* a-In-Zn-O (cation ratio In:Zn = 1:1), O atom (bonded to 3 In; 2.72 Å from the defect) at an O vacancy holding one H (charge +1; as H on metal; the missing O was bonded to 4 In; nearest metals In at 2.1 Å, In at 2.2 Å, In at 2.8 Å, Zn at 3.2 Å and In at 3.2 Å): DFT (r2SCAN) (remark: such values missed their lab check; a learned potential made the glass; includes a lasting rearrangement of the glass) quadrupole coupling C_Q of ¹⁷O 4.77 MHz, field-gradient asymmetry η 0.55
* fluorinated monoclinic-phase ZrO2(001), 7.5 bridging F per nm², after adsorbing 5.6 HF per nm², surface unit cell of 1.07 nm²: HSE06//r²SCAN+rVV10 (remark: a rebuilt layer, which a real surface needn't reach) shift of the vacuum level from the unmodified surface (against the potential deep in the slab) -0.02 eV
* a-In-Ga-O (cation ratio In:Ga = 1:5), O atom (bonded to 3 Ga; 2.59 Å from the defect) at an O vacancy holding one H (charge +1; as H on metal; the missing O was bonded to 3 Ga; nearest metals Ga at 1.9 Å, Ga at 2.1 Å, Ga at 2.3 Å, In at 3.0 Å and Ga at 3.4 Å): DFT (r2SCAN) (remark: such values missed their lab check; a learned potential made the glass) quadrupole coupling C_Q of ¹⁷O 6.22 MHz, field-gradient asymmetry η 0.60
* gaseous IrOCl4, name: tetrachlorooxoiridium: ωB97X-D3(BJ) zero-point energy 0.241 eV, lowest harmonic wavenumber 86 cm-1, highest harmonic wavenumber 1044 cm-1
* surface-bound TaI2 on aluminum-terminated Al3Ta(110): r²SCAN+rVV10//rev-vdW-DF2 (remark: the same calculation in rev-vdW-DF2 missed its lab check) formation energy (against Ta(s), HI(g) and H2(g)) -2.59 eV
* surface reaction Ru(CH3C(CH)C(CH2)CH3)(CO)3* = Ru(CO)3* + CH3C(CH)C(CH2)CH3* at Ru(10-15): r²SCAN+rVV10//rev-vdW-DF2 (remark: the same calculation in rev-vdW-DF2 missed its lab check) activation barrier from the adsorbed reactant 0.47 eV
* TiO2 in the amorphous state, reaction Ti-O + H2 → Ti-H + H-O of one molecule with one Ti-O bond, at one representative 2.22 Å Ti–O bond, attacked Ti coordinated by 6 O, leaving O by 4 Ti at 101°, 109° and 141° to that bond: rev-vdW-DF2 on r²SCAN+rVV10 geometries (remark: not checked against measurements; a learned potential made the glass; the search is unsure in glasses with a metal; includes a lasting rearrangement of the glass) energy of the molecule beside the bond before it reacts (relative to the free gas and the empty glass) 0.29 eV
* zinc-blende GeSi (F-43m), germanium-site iridium (IrGe): DD-RSH-CAM (remark: not converged with the cell's size) zero phonon line (hole capture at charge -1) 0.69 eV
* a-InGaZnO4 cooled at a rate of 270 × 10¹² K/s, O atom (bonded to 2 In and 1 Ga; 3.37 Å from the defect) at interstitial H (charge -1; as a hydroxyl; nearest metals Ga at 2.3 Å, Ga at 2.6 Å, In at 2.9 Å, Ga at 2.9 Å and Zn at 3.0 Å): DFT (r2SCAN) (remark: such values missed their lab check; a learned potential made the glass; metals trap two of the electrons, and in HSE06 such forms are almost never as stable as charge +1; includes a lasting rearrangement of the glass) quadrupole coupling C_Q of ¹⁷O 3.62 MHz, field-gradient asymmetry η 0.86
* As-for-N substitution in a suspended h-BN monolayer: r²SCAN+rVV10 (remark: the conduction band edge is a weakly bound state; such values missed their lab check) transition level below conduction band (0/-1) -0.01 eV
* methylated amorphous SiO2 as a model for SiOCH, with 2.8 Si–CH3 nm⁻² and 1.4 OH nm⁻², reaction O-H* + BuCHCH2 → O-(BuCHCH2·H)* (BuCHCH2 = 1-hexene), 1.45 nm² periodic slab, gas held at 10 Pa: transition-state theory on HSE06-D3(BJ)//r²SCAN+rVV10 (remark: r2SCAN+rVV10 missed its lab check on sticking probabilities; one patch of a glass that a learned potential made; the slab may have a lower form) Arrhenius activation energy of the reaction from the adsorbed state (250 °C) 1.90 eV, log10 of the rate constant of the reaction from the adsorbed state in s⁻¹ (250 °C) -6.7, log10 of the reverse rate constant in s⁻¹ (250 °C) -8.6, log10 of the reaction probability per collision (250 °C) -17.5
* β-Si3N4 (P63/m), Sc on Si's site: DD-RSH-CAM (remark: a lower state may be missing; this method missed its lab check on levels) zero phonon line (electron capture at charge 0) 5.58 eV, relaxation energy (electron capture at charge 0) 0.95 eV, mean phonon energy (electron capture at charge 0) 87 meV, lower bound on the Huang Rhys factor (electron capture at charge 0) 11.0, classical barrier to nonradiative capture (electron capture at charge 0) 5.61 eV, emission peak if radiative (electron capture at charge 0) 4.63 eV
* fluorinated silica glass (SiOF) at 7 at.% F (simulated as Si36F8O68), one N2 molecule, saddle point at a single cell's diffusion bottleneck, in an Si11O11 ring, centered 2.09 Å from the closest atom of the guest-free glass, closest contact d(N–O) = 2.66 Å: r²SCAN+rVV10 (remark: the glass is a bond-switching model) harmonic wavenumber of the guest with the glass held still (highest mode) 2490 cm-1, harmonic wavenumber of the guest with the glass held still (2nd highest mode) 250 cm-1, harmonic wavenumber of the guest with the glass held still (3rd highest mode) 220 cm-1, harmonic wavenumber of the guest with the glass held still (4th highest mode) 140 cm-1, harmonic wavenumber of the guest with the glass held still (5th highest mode) 100 cm-1
* solid Zr(C8H11)2Cl2 (C8H11 has SMILES Cc1c[c-](C)cc1C), C2/c molecular crystal with 2 formula units in the primitive unit cell: r²SCAN+rVV10//rev-vdW-DF2 (remark: the same calculation in rev-vdW-DF2 missed its lab check on differences between like compounds) static sublimation energy (no vibrations) 142.2 kJ/mol, sublimation enthalpy at 298 K (estimated as the static energy minus 2RT) 137.2 kJ/mol
* the Σ5 (210)[001] symmetric tilt grain boundary in fcc Cu, pulled along its normal at 0 K with the lateral lattice held, 30-site bicrystal 3.6 Å across at its narrowest with boundaries 12 Å apart, 520 eV cutoff, strain counted from the clean bicrystal's length, tension positive: DFT (PBEsol) normal stress (at 18% strain) 20.3 GPa, normal stress (at 21% strain) 21.4 GPa
* clean RuAl(110) slab, surface Ru atom (bonded to H, 6 Al and 4 Ru; level with the adsorbate-free surface's top heavy atom; one of 2 alike) beside reacted SiH3 (split into SiH (on Ru) and 2 × H (on Ru)), adsorption density 1.00 nm⁻²: PBEsol ΔSCF on r²SCAN+rVV10 geometries (remark: its lab check passed, but had no case like this; its calibration, in a metal, may not carry over; other products may be lower) core-level Ru 3d5/2 binding energy (from the Fermi level, calibrated to one measured line) 278.64 eV